{"compound": "uncovered (110) face of tantalum", "system": "surface Ta atom (bonded to 10 Ta, and to Si and Cl of the adsorbate; 0.1 Å above the adsorbate-free surface's top heavy atom; Ta-Ta 2.79 to 3.56 Å, Ta-adsorbate Si 2.50 Å, Ta-adsorbate Cl 2.54 Å) beside reacted SiHCl3 (split into ClSi (on Ta), H (on Ta) and 2 × Cl (on Ta)), coverage 0.81 per nm²", "method": "PBEsol ΔSCF on r²SCAN+rVV10 geometries", "remark": "its lab check passed, but had no case like this; other products may be lower", "Ta 4f7/2 binding energy (referenced to the Fermi level, calibrated to one measured line) [eV]": 21.88, "binding energy offset of the tantalum 4f7/2 photoemission peak from the substrate's own peak [eV]": 0.32}
{"compound": "uncovered (110) face of molybdenum", "system": "Ta atom (bonded to 4 N, and to Mo of the surface) of intact adsorbed Ta(NtBu)(NEt2)3, coverage 0.65 per nm²", "method": "RPBE ΔSCF on r²SCAN+rVV10 geometries", "remark": "its lab check passed, but had no case like this; its calibration, in a metal, may not carry over; less sure for a transition metal in a compound", "Ta 4f7/2 binding energy (referenced to the Fermi level, calibrated to one measured line) [eV]": 23.24}
{"compound": "distorted, bare (100) slab of cubic TaN", "system": "surface Ta atom (bonded to 4 N, and to O and C of the adsorbate; 0.5 Å below the adsorbate-free surface's top heavy atom; one of 2 alike) beside intact adsorbed CO2, coverage 0.65 per nm²", "method": "r²SCAN ΔSCF on r²SCAN+rVV10 geometries", "remark": "its lab check passed, but had no case like this; the thin slab distorts; the surface is metastable, as it has a lower form; the slab is probably too thin, so it may be 0.4 eV off; its calibration, in a metal, may not carry over; a bond of the surface opens", "Ta 4f7/2 binding energy (referenced to the Fermi level, calibrated to one measured line) [eV]": 23.88}